Simulation summary

## Nb2B3 in Cmcm, no. 63, (101)-oriented surface
r2SCAN results
surface energy per unit area: 2.71 J/m²

## Al3Au2 in P-3m1, no. 164, (01-12)-oriented surface
r2SCAN results
surface energy per unit area: 0.86 J/m²

## Ag2RuSc8 in C2/m, no. 12, (20-1)-oriented surface
r2SCAN results
surface energy per unit area: 1.19 J/m²

## PdZrSb in Pnma, no. 62, (101)-oriented surface
PBEsol results
surface energy per unit area: 1.36 J/m²

## Co8TaZr3 in R3m, no. 160, (11-23)-oriented surface
r2SCAN results
surface energy per unit area: 2.47 J/m²

## Zn2Ag10Ca in Fmmm, no. 69, (133)-oriented surface
r2SCAN results
surface energy per unit area: 0.98 J/m²

## NbBiBa2O6 in R-3, no. 148, (11-20)-oriented surface
r2SCAN results
remark: may be polar
surface energy per unit area: 1.10 J/m²

## ordered YTe0.5S0.5 in R3m, no. 160, (02-21)-oriented surface
r2SCAN+rVV10 results
surface energy per unit area: 1.10 J/m²